Computed values

## 1T-VSe2
revTPSS results
remark: the same as without the splitting, since it is a metal in revTPSS
frequency of the highest optical mode at Γ with LO–TO splitting: 346 cm^-1

## 9R-RuBaO3 (space group R-3m)
r²SCAN+rVV10 results
remark: the same as without the splitting, since it is a metal in r²SCAN+rVV10
frequency of the highest optical mode at Γ with LO–TO splitting: 643 cm^-1

## K3YF6 (space group P21/c)
r²SCAN0 results
frequency of the highest optical mode at Γ with LO–TO splitting: 480 cm^-1

## chalcopyrite ZnGeP2 (space group I-42d)
GGA-PBE results
frequency of the highest optical mode at Γ with LO–TO splitting: 380 cm^-1